{"compound": "D019 Zr3Al", "system": "(0001) slab, 10.0 Å film", "method": "PBEsol", "E_surf [J m⁻²]": 1.87}
{"compound": "PdNiSn2", "space_group": "Pmn21", "system": "(100) slab, 5.8 Å film", "method": "PET-OMat-S (machine-learned potential)", "E_surf [J m⁻²]": 0.97}
{"compound": "rock-salt HfC", "space_group": "Fm-3m", "system": "(001) surface, 11.4 Å film", "method": "PBE", "remark": "doubtful: it includes the strain energy of another functional's geometry", "E_surf [J m⁻²]": 1.73, "experiment": "HfC (phase not stated): mean surface energy = 2.13 J/m² (1723 K, multiphase equilibrium)"}
{"compound": "LaYO3", "space_group": "P3m1", "system": "(11-20) surface, 3.8 Å film", "method": "PW91", "remark": "doubtful: it includes the strain energy of another functional's geometry", "E_surf [J m⁻²]": 1.02}